DFT results

When the RhCu₄Zn₅ (110) surface (#123) (film thickness 8.3 Å) is calculated with r²SCAN, the mean nearest-neighbour (NN) spacing is 2.531 Å, the extent of the slab's atomic coordinates along the surface normal is 6.784 Å and the shortest interatomic distance is 2.503 Å.
We ran HSE06 on the ordered KPbAs₀.₅Sb₀.₅ (112̄0) surface (#156) (film thickness 4.4 Å) and found that its mean nearest-neighbour (NN) spacing is 2.960 Å, its extent of the slab's atomic coordinates along the surface normal is 5.199 Å and its shortest interatomic distance is 2.671 Å.
When a thin film exposing the (101̄0) face of ScInTe₂ (film thickness ~11 Å, plane indexed on the ordered lattice, Tl replacing the outermost In atoms) is calculated with PBEsol, the mean nearest-neighbour (NN) spacing is 2.873 Å, the thickness d from the bottommost to the topmost atom is 9.919 Å and the nearest-neighbor distance between a substituted site and the rest of the film is 3.129 Å.
We ran HSE06 on the ordered Cd₀.₂Hg₀.₄Zn₀.₄Te (100) surface (#119) (film thickness 8.9 Å) and found that its mean nearest-neighbour (NN) spacing is 2.691 Å, its extent of the slab's atomic coordinates along the surface normal is 7.338 Å and its shortest interatomic distance is 2.608 Å.
We ran HSE06 on the BaVRuO₆ (112̄0) surface (#149) (film thickness 10.2 Å) (remark: not the ground state) and found that its mean nearest-neighbour (NN) spacing is 1.859 Å, its extent of the slab's atomic coordinates along the surface normal is 10.41 Å and its shortest interatomic distance is 1.597 Å.
We ran HSE06+D3 on a sheet of HfTiS4 (C2/m) (1 layer) and found that its mean nearest-neighbour (NN) spacing is 2.446 Å, its thickness d from the bottommost to the topmost atom is 2.872 Å, its cell parameter a is 3.514 Å and its unit-cell edge length b is 6.084 Å.
We ran r²SCAN on the Mg₃In₂Ga (010) surface (#65) (film thickness 13.6 Å) and found that its mean nearest-neighbour (NN) spacing is 2.989 Å, its extent of the slab's atomic coordinates along the surface normal is 11.64 Å and its shortest interatomic distance is 2.913 Å.
When a thin film exposing the (100) face of ordered Cd₀.₆Zn₀.₄S (approx. thickness: 8 Å, orientation: {110} (parent cubic basis), substitution: Se for outermost S) is calculated with PBEsol, the mean nearest-neighbour (NN) spacing is 2.380 Å, the thickness d from the bottommost to the topmost atom is 6.746 Å and the nearest-neighbor distance between a substituted site and the rest of the film is 2.363 Å.